V5Cr4 (I4/mmm, #139), (110) surface plane, 12.3 Å thick film / PBEsol / density of electronic states g(E) within roughly 0.2 eV on either side of the Fermi level: 1.042 states/eV per atom